Simulation summary

| formula | system | method | remark | removal energy (at the easiest site found, with any ligands taken from the surface) [eV] |
|---|---|---|---|---|
| aluminum (110) surface, bare before adsorption, with 6.7 × 10¹⁴ N atoms/cm² adsorbed | removal of one surface atom as Al(g), 0.90 nm² cell | rev-vdW-DF2//r2SCAN+rVV10 | not checked against measurements; a rebuilt layer, which a real surface needn't reach; an upper bound | 3.82 |
| initially bare Si0.5Ge0.5(100), with buckled dimers (p(2×2)), after adsorbing 6.5 HF per nm² | removal of one surface atom as GeF4(g), 1.23 nm² cell | rev-vdW-DF2//r2SCAN+rVV10 | not checked against measurements; a rebuilt layer, which a real surface needn't reach; an upper bound; one random arrangement of the alloy | 6.33 |
| Ru(0001), with a quarter layer of O in hcp hollows (2×2), after adsorbing 11.9 Cl per nm² | removal of one surface atom as RuOCl4(g), 1.01 nm² cell | r2SCAN+rVV10 | not checked against measurements; a rebuilt layer, which a real surface needn't reach; an upper bound; r2SCAN+rVV10's magnetism here may be an artefact | 3.40 |
| hydroxylated monoclinic ZrO₂(-111) surface bearing 4.5 bridging OH/nm², after 4.5 OH/nm² were substituted by F | removal of one surface atom as ZrF4(g), 1.33 nm² cell | HSE06//r2SCAN+rVV10 | not checked against measurements; an upper bound | 6.72 |
| silicon (100) surface, initially bare with p(2×2) buckled dimers, with 10.2 × 10¹⁴ Br atoms/cm² adsorbed | removal of one surface atom as SiBr2(g), 1.18 nm² cell | rev-vdW-DF2//r2SCAN+rVV10 | not checked against measurements; a rebuilt layer, which a real surface needn't reach; an upper bound | 1.32 |
| molybdenum (110) surface with a half-monolayer (2×1) oxygen overlayer in threefold hollow sites, after adsorption of 14.3 chlorine atoms per square nanometer | removal of one surface atom as MoCl2(g), 1.12 nm² cell | RPBE//r2SCAN+rVV10 | not checked against measurements; a rebuilt layer, which a real surface needn't reach; an upper bound | 2.44 |
| fluorinated w-ZnO(0001) slab (bridging F: 5.6 nm⁻²) with 5.5 HF nm⁻² adsorbed | removal of one surface atom as H2O(g), 1.08 nm² cell | HSE06//r2SCAN+rVV10 | not checked against measurements; a rebuilt layer, which a real surface needn't reach; an upper bound; the polar slab has an unscreened field | 2.16 |
| (0001) surface of β-Si₃N₄ at initial F and NH coverages of 6.0 and 6.0 nm⁻², respectively, after substitution of 3 F for each of 0.7 N atoms per nm² | removal of one surface atom as SiF4(g), 1.50 nm² cell | r2SCAN+rVV10 | not checked against measurements; a rebuilt layer, which a real surface needn't reach; an upper bound | 4.29 |
| hydroxylated β-Ga2O3(010), with 5.8 terminal OH and 5.8 bridging OH per nm², after replacing 5.8 OH per nm² by F | removal of one surface atom as GaF3(g), 1.37 nm² cell | HSE06//r2SCAN+rVV10 | not checked against measurements; an upper bound | 4.42 |
| copper (111) surface, bare before adsorption, with 13.7 × 10¹⁴ F atoms/cm² adsorbed | removal of one surface atom as CuF(g), 0.66 nm² cell | rev-vdW-DF2//r2SCAN+rVV10 | not checked against measurements; a rebuilt layer, which a real surface needn't reach; an upper bound | 3.13 |
| initially bare bixbyite In₂O₃(111) surface at an adsorbed HBr coverage of 6.8 nm⁻² | removal of one surface atom as H2O(g), 1.78 nm² cell | RPBE//r2SCAN+rVV10 | not checked against measurements; a rebuilt layer, which a real surface needn't reach; an upper bound | -0.09 |
| AlN(10-10), with one NH2 on each top Al and one H on each top N, after adsorbing 8.6 HF per nm² | removal of one surface atom as NH3(g), 0.93 nm² cell | r2SCAN+rVV10 | not checked against measurements; a rebuilt layer, which a real surface needn't reach; an upper bound | 1.11 |
| restructured a-SiO₂ with OH groups after adsorption of 0.7 HF molecules per nm² | removal of one surface atom as H2O(g), 1.45 nm² cell | RPBE//r2SCAN+rVV10 | not checked against measurements; a rebuilt layer, which a real surface needn't reach; an upper bound; one patch of a glass that a learned potential made | 0.74 |
| rhodium (111) surface, bare before adsorption, with 1.3 × 10¹⁴ H atoms/cm² adsorbed | removal of one surface atom as Rh(g), 0.75 nm² cell | r2SCAN+rVV10 | not checked against measurements; an upper bound; its electronic state is in doubt; r2SCAN+rVV10's magnetism here may be an artefact | 7.17 |
| 4H-SiC(0001), with one H on each top Si atom, after adsorbing 12.2 H per nm² | removal of one surface atom as CH4(g), 0.98 nm² cell | r2SCAN+rVV10 | not checked against measurements; a rebuilt layer, which a real surface needn't reach; an upper bound; on the hexagonally stacked one of this polytype's two terraces | 0.20 |
| initially bare CoSi2(111), ending in a Si-Co-Si trilayer, after adsorbing 16.4 H per nm² | removal of one surface atom as SiH4(g), 1.10 nm² cell | RPBE//r2SCAN+rVV10 | not checked against measurements; an upper bound | 0.78 |